First-principles data

- La2CdSnO6 (P21/c): GGA-PBEsol (remark: without LO-TO splitting) maximum zone-center phonon frequency (no LO-TO splitting) 599 cm-1
- D022 TiAl₃: GGA-PBE N(E) within ~0.2 eV of E_F 0.446 states/eV per atom, average band velocity magnitude at E_F 4.546 10⁵ m/s
- NbAl (Cmmm), Zn on the Al site (ZnAl) (site 2 of 2), 8.33% Zn: GGA-PBEsol N(E) within ~0.4 eV of E_F 0.541 states/eV per atom
- MgZn₂SeTe₂(100) slab (Imm2), 8.5 Å film: PBE0@PBE valence band maximum below the vacuum level 6.37 eV